GGA-PBEsol run on NaCoF3 [Cmcm] finished: formation energy per atom = -2.07 eV per atom